Calculated properties

Pd1 S2 Te2 Ti1 (#10) / r²SCAN / ρ: 5.707 g/cm3 / mean distance to the closest neighbouring atom: 2.530 Å / lattice constant a: 6.001 Å / b: 3.629 Å / c lattice constant: 6.329 Å / conventional unit-cell parameter β: 91.29 °
C2 Si3 (#44) / GGA-PBE / ρ: 2.991 g/cm3 / mean distance to the closest neighbouring atom: 1.944 Å / lattice constant a: 2.972 Å / b: 3.111 Å / c lattice constant: 26.00 Å / mean distance d_avg of the 4 nearest atoms from the C site: 1.850 Å
zinc sulfide (ZnS) (#194) / GGA-PBE / ρ: 4.809 g/cm3 / mean distance to the closest neighbouring atom: 2.562 Å / lattice constant a: 3.625 Å / c lattice constant: 5.914 Å / mean distance d_avg of the 8 nearest atoms from the Zn site: 2.661 Å; vs expt.: ZnS (phase not stated): density = 4.09 g/cm³ (300 K)
Al1 As1 Ga3 P2 Sb1 (#6) / GGA-PBEsol / ρ: 4.524 g/cm3 / mean distance to the closest neighbouring atom: 2.404 Å
B1 Ga2 In1 N4 (#6) / GGA-PBE / ρ: 6.048 g/cm3 / mean distance to the closest neighbouring atom: 1.802 Å / lattice constant a: 5.048 Å / b: 3.130 Å / c lattice constant: 5.580 Å / conventional unit-cell parameter β: 90.35 °
Hf1 O4 V1 (#115) / r²SCAN / ρ: 8.003 g/cm3 / mean distance to the closest neighbouring atom: 1.969 Å / lattice constant a: 3.448 Å / c lattice constant: 5.120 Å / mean distance d_avg of the 4 nearest atoms from the V site: 1.940 Å
Ga1 Si1 (#225) / DFT-LDA / ρ: 4.850 g/cm3 / mean distance to the closest neighbouring atom: 2.558 Å / lattice constant a: 5.117 Å / minimum pair distance r_min around Ga sites: 2.558 Å
Ti2WMoS8 (P3m1) / PBE+D3(BJ) / ρ: 4.922 g/cm3 / mean distance to the closest neighbouring atom: 2.411 Å / lattice constant a: 3.218 Å / mean distance d_avg of the 6 nearest atoms from the Ti site: 2.405 Å
Cl2 Cs1 Na1 (#63) / GGA-PBEsol / ρ: 3.145 g/cm3 / mean distance to the closest neighbouring atom: 2.902 Å / lattice constant a: 4.280 Å / b: 20.06 Å / c lattice constant: 5.578 Å / mean distance d_avg of the 5 nearest atoms from the Na site: 2.745 Å
wurtzite CdTe (P63mc) / GGA-PBEsol / ρ: 5.831 g/cm3 / mean distance to the closest neighbouring atom: 2.809 Å / lattice constant a: 4.583 Å / c lattice constant: 7.516 Å / mean distance d_avg of the 4 nearest atoms from the Te site: 2.810 Å; vs expt.: density = 5.9 g/cm³ (wurtzite, 300 K), a = 4.57, c = 7.47 Å (hexagonal)
Li1 Pb2 Ru1 (#225) / GGA-PBEsol / ρ: 11.57 g/cm3 / mean distance to the closest neighbouring atom: 2.898 Å / lattice constant a: 6.693 Å / mean distance d_avg of the 8 nearest atoms from the Pb site: 2.898 Å
O9 Pb3 Sn1 Ti2 (#35) / GGA-PBEsol / ρ: 8.372 g/cm3 / mean distance to the closest neighbouring atom: 2.030 Å / lattice constant a: 5.577 Å / b: 16.73 Å / c lattice constant: 4.166 Å / mean distance d_avg of the 6 nearest atoms from the Sn site: 2.063 Å